DFT results

compound & symmetry & system & functional & remark & result \\
\hline
fcc gold & - & neutral B interstitial (B_i), 27-atom simulation cell & WC & doubtful & density of states within about 0.4 eV of the Fermi level 0.275 states/eV per atom \\
fcc iridium & - & neutral native Ir interstitial (Ir_i), 27-atom cell, chemical potentials of the pure elements & TPSS & doubtful: it includes the strain energy of another functional's geometry & formation energy 11.9 eV \\
SiGe & P-3m1 & neutral Ge-on-Si antisite defect (GeSi), 36-atom simulation cell & PBE & - & mean outward shift of the defect site's first shell of neighbours 0.043 Å; largest shift of a host atom 0.049 Å \\
aluminum gallium arsenide Al3GaAs4 & P-43m & - & PBEsol & - & shear modulus (Hill average) 40.17 GPa; Young's modulus (Hill average) 101.5 GPa; energy of mixing from GaAs and AlAs in the F-43m structure 3.185 meV/atom; Poisson's ratio (Hill average) 0.264; Vickers hardness (empirical estimate) 6.066 GPa; longitudinal speed of sound in a polycrystal 5.534 km/s \\